Compound; Space group; Functional; Result; experiment
NaFeMoO5; C2/c, monoclinic; r2SCAN; net magnetic moment μ 0.00 μ_B/atom; -
Fr2TiSi3O9; P6_3/m, hexagonal; r²SCANh; net magnetic moment μ 0.00 μ_B/atom; -
MoTeSe; P3m1; HSE06; theoretical band gap 0.46 eV; -
Li2ZrN2; P-3m1; r²SCAN+rVV10; volume 10.0 Å³/atom; -
UAsSe; P4/nmm, tetragonal; r2SCAN; "density ρ 9.37 g/cc; decomposition energy ΔEd (compound minus competing phases) -77 meV per atom; cohesive energy per atom 4.96 eV/atom; density of states at the Fermi energy 0.54 per eV per atom"; density = 9.831 g/cm³ (PbFCl type, X-ray diffraction)
Nd3Ru4Os2P6; I4/mmm, tetragonal; r2SCAN; bulk modulus 154 GPa; -
VOCl; Pmmn, orthorhombic; r²SCAN+rVV10; ΔHf -2.26 eV/atom; formation enthalpy = -607 kJ/mol (298.15 K)
ZnMn2F6; Pbcn, orthorhombic; r2SCAN; ΔHf -2.79 eV/atom; -